crystal & space group & method & result \\
\hline
CaGd₂O₄ & No. 227 & PBE+U & largest local spin magnetic moment μ_spin 6.840 Bohr magnetons \\
ScLuO₃ & No. 140 & PBE0 & calculated direct band gap 3.694 eV \\